Computed values

compound; space group; system; theory; remark; energy of substitution [eV]
NaPb₂O₆I; P2₁/c; Se_{O} center (site 1 of 3), sublattice concentration 1/24; r2SCAN; -; 3.1
TiMo2VS8; P3m1; Se substituting for S (site 2 of 8), 1 in 24; LDA; doubtful: it includes the strain energy of another functional's geometry; 0.6
Zr2GaSb3; P-4m2; Sn substituting for Ga, 1 in 4; PET-MAD-S 1.6 (machine-learned potential); -; 0.4
orthorhombic platinum silicide; Pnma; Al_{Pt} center, sublattice concentration 1/16; PBEsol; doubtful; 2.0
Pt₃TeS₄Se; -; P_{S} center (site 1 of 2) in a sheet, sublattice concentration 1/16; r2SCAN+SOC; doubtful: it includes the strain energy of another functional's geometry; 1.1
MgInAlSe₄; I4̄; Ge_{Al} center, sublattice concentration 1/8; PBEsol; -; 2.4
Zr₂Si (dizirconium silicide); I4/mcm; Co_{Si} center, sublattice concentration 1/8; rVV10; doubtful: it includes the strain energy of another functional's geometry; 1.9
MgNi₄Ga₃; R3̄m; Al_{Ga} center (8-fold site), sublattice concentration 1/12; optPBE-vdW; -; -0.6